Computed values

When HfZrAu$_{2}$Ga$_{2}$ (P$\bar{6}$m2) is calculated with DFT (r2SCAN), the free-carrier plasma frequency is 2.26 eV, the Fermi velocity v$_{F}$ (rms) is 3.25 ×10⁵ m/s, the ρ$_{0λ}$ product is 41.2 ×10⁻¹⁶ Ω m², the minimum plasma frequency is 1.90 eV, the maximum plasma frequency is 2.42 eV and the figure of merit ρλ along the optimal transport axis is 38.6 ×10⁻¹⁶ Ω m². We ran DFT (r2SCAN) on YFe$_{2}$AsN (Cmcm) and found that its free-carrier plasma frequency is 1.48 eV, its Fermi velocity v$_{F}$ (rms) is 2.19 ×10⁵ m/s, its ρ$_{0λ}$ product is 52.6 ×10⁻¹⁶ Ω m², its minimum plasma frequency is 1.19 eV, its maximum plasma frequency is 1.90 eV and its figure of merit ρλ along the optimal transport axis is 35.4 ×10⁻¹⁶ Ω m². When BaPt$_{2}$Zn$_{9}$ (I4$_{1}$/amd) is calculated with DFT (r2SCAN), the free-carrier plasma frequency is 3.32 eV, the Fermi velocity v$_{F}$ (rms) is 3.73 ×10⁵ m/s, the ρ$_{0λ}$ product is 19.0 ×10⁻¹⁶ Ω m², the minimum plasma frequency is 3.22 eV, the maximum plasma frequency is 3.50 eV and the figure of merit ρλ along the optimal transport axis is 16.8 ×10⁻¹⁶ Ω m². We ran r²SCAN+rVV10 on La$_{4}$CBi$_{2}$ (I4/mmm) and found that its free-carrier plasma frequency is 2.79 eV, its Fermi velocity v$_{F}$ (rms) is 3.49 ×10⁵ m/s, its ρ$_{0λ}$ product is 23.0 ×10⁻¹⁶ Ω m², its minimum plasma frequency is 2.55 eV, its maximum plasma frequency is 2.91 eV and its figure of merit ρλ along the optimal transport axis is 21.3 ×10⁻¹⁶ Ω m². When Y$_{5}$RuPt$_{2}$ (Pbam) is calculated with DFT (r2SCAN), the free-carrier plasma frequency is 1.99 eV, the Fermi velocity v$_{F}$ (rms) is 2.50 ×10⁵ m/s, the ρ$_{0λ}$ product is 34.8 ×10⁻¹⁶ Ω m², the minimum plasma frequency is 1.64 eV, the maximum plasma frequency is 2.34 eV and the figure of merit ρλ along the optimal transport axis is 27.4 ×10⁻¹⁶ Ω m². We ran DFT (r2SCAN) on Mg$_{3}$W$_{2}$Al$_{18}$ (Fd$\bar{3}$m) and found that its free-carrier plasma frequency is 2.06 eV, its Fermi velocity v$_{F}$ (rms) is 3.37 ×10⁵ m/s and its ρ$_{0λ}$ product is 42.5 ×10⁻¹⁶ Ω m². We ran DFT (r2SCAN) on PtCu$_{2}$Au$_{5}$ (Pbam) and found that its free-carrier plasma frequency is 6.13 eV, its Fermi velocity v$_{F}$ (rms) is 8.70 ×10⁵ m/s, its ρ$_{0λ}$ product is 12.6 ×10⁻¹⁶ Ω m², its minimum plasma frequency is 5.95 eV, its maximum plasma frequency is 6.24 eV and its figure of merit ρλ along the optimal transport axis is 11.7 ×10⁻¹⁶ Ω m². We ran DFT (r2SCAN) on Y$_{2}$Ag$_{3}$MgSe$_{6}$ (C2/m) and found that its free-carrier plasma frequency is 2.09 eV, its Fermi velocity v$_{F}$ (rms) is 3.47 ×10⁵ m/s, its ρ$_{0λ}$ product is 42.1 ×10⁻¹⁶ Ω m², its minimum plasma frequency is 0.86 eV, its maximum plasma frequency is 2.84 eV and its figure of merit ρλ along the optimal transport axis is 25.6 ×10⁻¹⁶ Ω m². We ran DFT (r2SCAN) on Mg4RuPtGe2 (P-6m2) and found that its free-carrier plasma frequency is 4.62 eV, its Fermi velocity v$_{F}$ (rms) is 8.37 ×10⁵ m/s, its ρ$_{0λ}$ product is 20.3 ×10⁻¹⁶ Ω m², its minimum plasma frequency is 0.53 eV, its maximum plasma frequency is 5.65 eV and its figure of merit ρλ along the optimal transport axis is 13.6 ×10⁻¹⁶ Ω m². When Pd$_{7}$Pt$_{2}$Bi$_{2}$ (Imm2) is calculated with DFT (r2SCAN), the free-carrier plasma frequency is 3.44 eV, the Fermi velocity v$_{F}$ (rms) is 3.27 ×10⁵ m/s, the ρ$_{0λ}$ product is 15.3 ×10⁻¹⁶ Ω m², the minimum plasma frequency is 3.15 eV, the maximum plasma frequency is 3.70 eV and the figure of merit ρλ along the optimal transport axis is 13.3 ×10⁻¹⁶ Ω m². We ran DFT (r2SCAN) on La$_{2}$Ir$_{4}$GaSi$_{3}$ (P$\bar{4}$m2) and found that its free-carrier plasma frequency is 3.82 eV, its Fermi velocity v$_{F}$ (rms) is 4.17 ×10⁵ m/s, its ρ$_{0λ}$ product is 15.1 ×10⁻¹⁶ Ω m², its minimum plasma frequency is 2.64 eV, its maximum plasma frequency is 4.29 eV and its figure of merit ρλ along the optimal transport axis is 12.3 ×10⁻¹⁶ Ω m². When Ti3In3Al2 (P-62m) is calculated with DFT (r2SCAN), the free-carrier plasma frequency is 1.58 eV, the Fermi velocity v$_{F}$ (rms) is 1.67 ×10⁵ m/s, the ρ$_{0λ}$ product is 35.4 ×10⁻¹⁶ Ω m², the minimum plasma frequency is 1.21 eV, the maximum plasma frequency is 2.13 eV and the figure of merit ρλ along the optimal transport axis is 20.2 ×10⁻¹⁶ Ω m².